First-principles data

* zinc-blende CdTe in F-43m, interstitial P: r²SCAN+rVV10 nearest-neighbour P–Cd distance, charge state +1 2.47 Å, nearest-neighbour P–Te distance, charge state 0 2.47 Å, nearest-neighbour P–Cd distance, charge state -1 2.46 Å